Computed values

Im-3m Na(100)/P4/nmm NdOCl(001) junction by r²SCAN+rVV10 (remark: this method failed a lab check: work of separation) => ideal work of separation 0.266 J m-2
R-3m CdCN2(01-12)/R-3m GeSb2Te4(0001) junction by r²SCAN+rVV10 => ideal work of separation 0.408 J m-2, smallest cross-interface atomic separation 3.11 Å, interface dipole potential step ΔV 0.196 eV